Computed values

Compound	System	Functional	Remark	Mixing enthalpy ΔH$_{mix}$ with respect to Al$_2$TeSe and Al$_2$SSe in the same 2D structure [meV/atom]
Al$_6$TeS$_2$Se$_3$	two-dimensional crystal	HSE06+D3(BJ)	doubtful: it includes the strain energy of another functional's geometry	-10.91